4H-silicon carbide, B_C-Ge_Si associate, 4H polytype, charge +1, spin 1, on the hexagonal site of Si and the quasi-cubic site of C, about C1 symmetry, nucleus: Si with 3 C at 1.88 to 1.89 Å and 1 B at 1.93 Å, 1.93 Å from the atom with the most spin; PBEsol on HSE06 geometries (remark: the ground state is unsure; the isotropic part lacks core polarization); ²⁹Si isotropic hf coupling (A_xx + A_yy + A_zz)/3 10.8 MHz; axial component b of the ²⁹Si hyperfine tensor (A∥ = a + 2b) 0.26 MHz
diamond cubic silicon, W_Si, charge -1, spin 1/2, about D2d symmetry, nucleus: Si with 4 Si at 2.35 to 2.36 Å, 4.52 Å from the atom with the most spin, mean of 8 alike; PBEsol on HSE06 geometries (remark: the isotropic part lacks core polarization); ²⁹Si isotropic hf coupling (A_xx + A_yy + A_zz)/3 1.43 MHz; axial component b of the ²⁹Si hyperfine tensor (A∥ = a + 2b) -0.24 MHz